Calculated properties

At the ωB97X-D3(BJ) level, gaseous Ta(NtBu)(NMe2)2⁻ (singlet, anion of: (tert-butylimido)bis(dimethylamido)tantalum) shows a Hirshfeld charge on the Ta atom of 0.19 e, a Hirshfeld charge on the tert-butylimido ligand of -0.54 e and a Hirshfeld charge on each dimethylamido ligand of -0.32 e. According to DFT-LDA, Hf0.5Zr0.5O2:Ge (Pca2₁, Ge on 6.25% of cation sites) (single-domain (001) epitaxial film at +1% in-plane biaxial strain, single Hf15Zr15Ge2O64 SQS, 1 ∥ long axis, 3 ∥ polarization defined relative to the fluorite phase) (remark: not checked against measurements) has an elastic constant C44 of 83 GPa, an elastic constant C55 of 67 GPa and an elastic constant C66 of 106 GPa. According to RPBE//r2SCAN+rVV10, the removal of one surface atom as Ti(g) on initially bare TiN(100), after replacing 5.6 N per nm² by O (0.71 nm² cell) (remark: not checked against measurements; an upper bound) has a removal energy (at the easiest site found, with any ligands taken from the surface) of 6.45 eV. At the GGA-PBEsol level, wurtzite Al0.75Sc0.25N with Be on 8.33% of the cation sites and O on 8.33% of the anion sites (zero stress, one Al32Sc12Be4N44O4 special quasirandom structure (SQS)) (remark: the same calculation in r2SCAN+rVV10 missed its lab check) shows an electromechanical coupling kt² of 21.1 %. According to r2SCAN on r2SCAN+rVV10 geometries, a free-standing (112) film of 8 cation layers cut from tetragonal (P42/nmc) HfO2 (indexed on a 3.6 × 3.6 × 5.2 Å cell, with 2 H2O taken up on each face per 36 Å² cell) (remark: not checked against measurements; it may have no barrier to the lower form; only metastable) has an energy relative to the bulk monoclinic (P21/c) phase and free H2O at 0 K of 216.2 meV per cation. At the CCSD(T)//ωB97X-D3(BJ) level, the reaction As(SH)(g) + e⁻ → As⁺(g) + SH(g) + 2e⁻ (remark: not checked against measurements; an atom's spin-orbit lowering may be too small) shows a thermochemical threshold energy at 0 K of 12.14 eV. At the RPBE level, cubic CeO2 (Fm-3m, No. 225) (fluorite structure, (001)[110] shear, other stress components relaxed) (remark: past the first instability in r2SCAN) shows a true shear stress (at 24.5% shear strain) of 6.60 GPa and a true shear stress (at 28% shear strain) of 6.38 GPa. According to transition-state theory on r2SCAN+rVV10 (no better than guessing on published processes), the initial uptake of bis(ethylcyclopentadienyl)ruthenium after the inhibitor (dimethylamino)trimethylsilane (100 Pa; a full layer wherever it stays) on Cu2O(100) with 5.6 bridging OH per nm² (a model of copper's native oxide) versus methylated amorphous SiO2 (a model of SiOCH), with 2.8 Si-CH3 and 1.4 OH per nm² (precursor at 10 Pa) (remark: this method missed its lab check on sticking probabilities; first steps on ideal surfaces, not a film's selectivity; one patch of a glass that a learned potential made; the slab may have a lower form; this approach missed its lab check on selectivity; uptake on oxidised Cu is rough) has a log10 of the uptake rate on oxidised Cu over that on SiOCH (150 °C) of -8.2, a log10 of the uptake rate on oxidised Cu over that on SiOCH (250 °C) of -7.0 and a log10 of the uptake rate on oxidised Cu over that on SiOCH (350 °C) of -5.9. According to ωB97M-V//r2SCAN+rVV10, the reaction Al* + TiCl4(g) → [1 Ti in Al's place, with 1 Cl adsorbed]* + AlCl3(g) at a top Al atom (originally bonded to 3 O) on clean a-Al2O3 (surface area of 1.11 nm² per cell) (remark: not checked against measurements; one patch of a glass that a learned potential made) has a reaction energy of the conversion of -0.77 eV. According to ωB97M-V//ωB97X-D3(BJ), the gas-phase dissociation ZrCl3(NCO) → ZrCl3 + NCO (remark: not checked against measurements) has a bond dissociation energy at 0 K of 4.96 eV. According to ωB97M-V//ωB97X-D3(BJ), the gas-phase dissociative ionization e⁻ + GeMe3(NC4H8) → GeMe2(NC4H8) + CH3⁺ + 2 e⁻ (ligand: pyrrolidino) (remark: not checked against measurements) has a thermochemical threshold energy at 0 K of 13.05 eV. At the r²SCAN level, an O atom (bonded to 3 In and 1 Ga; 3.93 Å from the defect) at an O vacancy holding one H (charge -1; as H on metal; the missing O was bonded to 2 In and 2 Zn; nearest metals Ga at 1.6 Å, In at 1.6 Å, Zn at 2.1 Å, Ga at 3.2 Å and Zn at 3.4 Å) in non-crystalline In–Ga–Zn oxide with [In]:[Ga]:[Zn] = 3:1:1 (remark: not checked against measurements; a learned potential made the glass; it may ionize in a larger cell; metals trap two of the electrons, and in HSE06 such forms are almost never as stable as charge +1; without the cell's charged background, about 0.2 eV higher per unit of positive charge; with the core hole its sign may differ) shows an initial-state O 1s binding-energy shift (relative to its element's mean in the defect-free film) of 0.23 eV and an initial-state O 1s binding-energy shift (relative to the same atom without the defect) of -0.01 eV. At the rev-vdW-DF2 level, MoO2Br2_ads on molybdenum (110) (remark: this method missed its lab check) shows an adsorption energy (negative if bound) of -5.44 eV and a formation energy (against Mo(s), HBr(g), H2O(g) and H2(g)) of -6.07 eV. According to DD-RSH-CAM, phosphorus at an interstitial site (P_i) in wurtzite BeO (remark: a lower state may be missing; the guest may have taken a host atom's site; the host's gap may be too wide; this method missed its lab check) has a transition level above valence band (+3/+1) of 5.18 eV, a transition level below conduction band (+3/+1) of 6.49 eV, a transition level above valence band (-1/-3) of 8.18 eV and a transition level below conduction band (-1/-3) of 3.49 eV. At the rev-vdW-DF2 level, Hf(HN(CH3)2)(N(CH3)2)(NH) adsorbed on Hf/N-terminated HfN(100) (remark: the program warned about an electronic state) shows a net Bader charge on the adsorbate of -0.52 e, a work function change on adsorption (one adsorbate per 1.03 nm²) of -0.78 eV and a highest harmonic wavenumber of the adsorbate of 3403 cm-1. At the LAK level, Al in place of Hf in the a-HfO2 stack between TiN(001) electrodes, with an added 5.2 O/nm² (interface 1, a-HfO2 side, 5.6 Å from the electrode's surface plane, site bonded to 7 O, 8.6×10¹³ /cm²) (remark: one site in one model) shows a charge state at the electrode's Fermi level of -1 e, a number of Bader electrons that the electrode gains from the defect of -0.37 and a Bader charge of the Al atom of 2.60 e. At the rev-vdW-DF2 level, an ordered monolayer of the carboxylic acid C5H10O2 (R-COOH → RCOO* + ½ H2, R = butyl) on bare Ta(110) substrate (3.72 molecules/nm², 2 per cell) (remark: not checked against measurements; a carboxylate has bent over, and binds through its carbon too) shows a reaction energy per molecule (from the uncoated surface and the gas, negative if favourable) of -3.14 eV and a reaction energy per area (from the uncoated surface and the gas, negative if favourable) of -11.7 eV/nm². According to B2GP-PLYP-D3(BJ)//ωB97X-D3(BJ), the gas-phase dissociative ionization e⁻ + ZrCpCl2 → ZrCpCl + Cl⁺ + 2 e⁻ (remark: not checked against measurements) has a thermochemical threshold energy at 0 K of 18.05 eV. According to rev-vdW-DF2//r2SCAN+rVV10, PCl3 adsorbed on dimerized (100) face of Si0.5Ge0.5 (2×1 reconstruction, every dimer atom singly Cl-terminated) (A = 1.22 nm² per cell) (remark: not checked against measurements; one random arrangement of the alloy) has a molecular adsorption energy (negative if bound) of -0.28 eV. At the a collision-limit estimate on r2SCAN-D4//PBE0-D3(BJ) level, the gas-phase reaction GaCl → Ga + Cl (remark: not checked against measurements) shows a log10 of an upper bound on the high-pressure rate constant in s⁻¹ (200 °C) of -36.6, a log10 of an upper bound on the high-pressure rate constant in s⁻¹ (300 °C) of -27.6 and a log10 of an upper bound on the high-pressure rate constant in s⁻¹ (400 °C) of -21.3. At the scalar-relativistic PBE0 level, an isolated F⁰–Cs⁰ atom pair (zero of energy at infinitely separated atoms, lowest electronic state obtained) (remark: not checked against measurements) shows an interaction energy (0.5 Å apart) of 957.5 eV, an interaction energy (0.6 Å apart) of 552.1 eV, an interaction energy (0.7 Å apart) of 340.5 eV, an interaction energy (0.8 Å apart) of 212.0 eV, an interaction energy (0.9 Å apart) of 128.6 eV and an interaction energy (1 Å apart) of 76.95 eV. According to r2SCAN on r2SCAN+rVV10 geometries, a C atom (in C3H10AlN; bonded to 3 H and N; one of 3 alike) of reacted AlH3(NMe3) (split into C3H11AlN (on Ni and Si) and H (on Si)) on bare NiSi (010) substrate (Pnma axes, b < a, c) (adsorbate coverage of 0.89 per nm²) (remark: the thin slab distorts; the surface is metastable, as it has a lower form; other products may be lower) has a Bader charge of C (ground state) of 0.25 e and a range of the initial-state C 1s shifts over the like atoms (highest less lowest) of 0.09 eV. According to PBE0-D3(BJ), the gas-phase reaction CoCp2 → Co + [CH]1[CH][CH][CH]([CH]2[CH][CH][CH][CH]2)[CH]1 (remark: the same calculation in ωB97M-V missed its lab check on main-group barriers; the saddle lies below the separated products; a ground state's spin is unsure; a bond opens before this saddle, over an unknown barrier; the products need a change of spin) has an activation enthalpy at 298 K (one step) of 271.8 kJ/mol and an activation entropy at 298 K and 1 bar (one step) of -2 J/(mol K). According to HISS, a vacancy of C in C (Fd-3m) (net spin 3 μB at charge -1 and 2 μB at charge -2) (remark: from an extrapolated curve; such barriers missed their lab check, and real ones can be far lower) has a classical capture barrier from the configuration-coordinate curves (electron capture at charge -1) of 0.80 eV.